compound, symmetry, case, method, remark, result
amorphous In-Ga oxide (In:Ga = 3:1), -, "O atom (bonded to 2 In and 1 Ga; 3.89 Å from the defect) at interstitial H (charge -1; as a hydroxyl; nearest metals In at 2.4 Å, Ga at 2.6 Å, In at 2.6 Å, In at 2.7 Å and In at 2.8 Å)", DFT (r2SCAN), "not checked against measurements; a learned potential made the glass; it may ionize in a larger cell; metals trap two of the electrons, and in HSE06 such forms are almost never as stable as charge +1; without the cell's charged background, about 0.2 eV higher per unit of positive charge; with the core hole its sign may differ", "initial-state O 1s binding energy relative to the average for oxygen in the defect-free film -0.41 eV; ΔE_B(O 1s, initial state) with respect to the same site in the defect-free cell -0.09 eV"
Zn4SeS3, P-43m, "Al on Zn's site, an ordered alloy", r²SCAN with HSE06 band edges + a hydrogenic model with r²SCAN's band mass, the host's gap may be too narrow; this method missed its lab check, (0/+) donor level above the valence band 3.00 eV; (0/+) donor level below the conduction band 0.03 eV
rock-salt titanium nitride, -, "vanadium-on-titanium substitution complexed with a missing titanium atom, at the global minimum of its migration energy profile", RPBE, a rival form or path lies close; not checked against measurements, "algebraically smallest eigenvalue of P_ij, the elastic dipole tensor (positive if the crystal expands) -7.9 eV; median of the three elastic dipole tensor eigenvalues (positive when the crystal tends to expand) -7.4 eV; elastic dipole tensor, max. principal value (> 0 for expansion) -7.4 eV"
the aqueous cleavage of the Si-O bond of Si(CH3)2-O in the ring Si(CH3)2O(SiH2O) (a cluster model of a low-k organosilicate) by acid hydrolysis with H3O⁺, -, "3 further explicit waters, etchant at 1 mol/L, associative path", PBE0-D3(BJ)/SMD//B3LYP-D4, "this method missed its lab check; probably too high, as the hydronium must stay beside the bond", "Gibbs free energy of association of the separated reactants into the reactant complex at 25 °C 29.7 kJ/mol; G(TS1) − G(separated reactants) for Si–O formation at 25 °C 49.6 kJ/mol; ΔG(separated reactants → intermediate adduct) at 25 °C 47.5 kJ/mol; ΔG_TS2 (Si-O breaking + H transfer, T = 25 °C, relative to the free reactants) 46.6 kJ/mol; ΔG(separated reactants → product complex) at 25 °C -58.4 kJ/mol"
unmodified AlN (10-10) surface, -, "ordered monolayer of the phosphonic acid C7H9O3P (R-PO(OH)2 → RPO3H* + H*, R = benzyl, H* on a surface anion)", optB88-vdW on rev-vdW-DF2 geometries, "not checked against measurements; a small difference, which magnifies errors; at one density or more, protons moved, so the layer isn't quite the equation's product; at one density or more, the molecules pull a cation off the surface, and may etch it", reaction energy per additional molecule as coverage goes from 3.24 to 4.32 nm⁻² (negative if favourable) -3.5 eV
gas-phase ligand-exchange reaction NbI₅ + SiCl₄ → NbClI₄ + SiCl₃I, -, -, PBE0-D3(BJ)//ωB97X-D3(BJ), not checked against measurements, "enthalpy of activation at 298 K (singlet pathway, from separated reactants) 85.2 kJ/mol"
"second transition structure for ClO⁻ oxidation of the Si-Si bond in water, SiH(SiH₃)F-SiH₃ cluster model of silicon", -, "3 further explicit waters, etchant at 1 mol/L, multistep oxidation; at this point: Si-O forms, Si-Si breaks and O-Cl breaks", B3LYP-D4/C-PCM, -, Si(central)–Si(leaving) bond length 2.456 Å; imaginary frequency (absolute value) 401 cm⁻¹
"SiO₂(101) (α-cristobalite, 4.9 single silanols/nm²)", -, "reaction O-Si(SiCl3)(OH)2* + H2O → O-Si(OH)3* + SiHCl3 (co-reactant's ligand exchange; following O-H* + Si2Cl6 → O-Si(SiCl3)Cl2* + HCl and then O-Si(SiCl3)Cl2* + H2O → O-Si(SiCl3)Cl(OH)* + HCl and then O-Si(SiCl3)Cl(OH)* + H2O → O-Si(SiCl3)(OH)2* + HCl; the grafted Si is bonded to one O of the surface; SiCl3 = trichlorosilyl), computational cell spanning 1.63 nm^2", HSE06-D3(BJ)//r²SCAN+rVV10, not checked against measurements, "adsorption energy E_ads of the reactant (negative = exothermic) -0.77 eV; overall reaction energy ΔE (isolated reactants → isolated products) -0.81 eV; energy of the separated products relative to the separated reactants for the best site identified -1.00 eV; energy of the adsorbed products relative to the separated reactants, prior to desorption -1.44 eV; gaseous product desorption energy 0.63 eV"
GaS/Ga₂Te₃ heterobilayer with polar α-In₂Se₃-type Ga₂Te₃, -, "(2×2)/(√3×√3)R30° supercell, polar layer strained to match, polarization pointing toward GaS on its tetrahedral side", rev-vdW-DF2 with spin-orbit coupling, not checked against measurements, "minus the ionization energy referenced to the upper vacuum level, at Γ of the folded supercell zone -4.591 eV; fraction of the VBM state localized on layer 1 from the bottom 100 %; fraction of the VBM state localized on layer 2 from the bottom 0.00 %; conduction band minimum relative to the vacuum above (at 0.13 of the way from M to K in the supercell's folded zone) -4.436 eV; layer 1 contribution to the CBM (layers counted from the bottom) 100 %; layer 2 contribution to the CBM (layers counted from the bottom) 0.00 %"
amorphous In-Ga-Zn oxide (In:Ga:Zn = 3:1:1), -, "In atom (with a share of the trapped electrons; neighbours O at 2.08, 2.14 and 2.17 Å; nearest metal In at 2.93 Å; 5.39 Å from the defect) at interstitial H (charge -1; as a hydroxyl; nearest metals Ga at 2.5 Å, In at 2.6 Å, In at 2.6 Å, Ga at 2.6 Å and In at 3.1 Å)", HSE06 ΔSCF on r²SCAN geometries, "not checked against measurements; a learned potential made the glass; metals trap two of the electrons, and in HSE06 such forms are almost never as stable as charge +1; without the cell's charged background, about 0.2 eV higher per unit of positive charge", "In 3d chemical shift in binding energy, referenced to the average of all In sites in the defect-free film -0.07 eV"
V(N(CH₃)₂)4 + CH₃ → V(CH₃NCH₂)(N(CH₃)₂)3 + CH₄ (gas-phase abstraction), -, -, ωB97X-D3(BJ), a ground state's spin is unsure, q_Hirshfeld(V) in product 1 0.36 e
amorphous In-Ga oxide (In:Ga = 1:1), -, "Ga atom (neighbours O at 1.82, 1.84 and 1.89 Å; H at 1.58 Å; nearest metal Ga at 2.98 Å; 1.58 Å from the defect) at an O vacancy holding two H (charge +2; as one H on metal and a hydroxyl; the missing O was bonded to 2 In and 1 Ga; nearest metals Ga at 1.8 Å, In at 2.3 Å, In at 2.9 Å, In at 3.7 Å and Ga at 3.7 Å)", HSE06 on r²SCAN geometries, such values missed their lab check; a learned potential made the glass, gallium-71 quadrupolar coupling C_Q -18.3 MHz; EFG asymmetry parameter η 0.78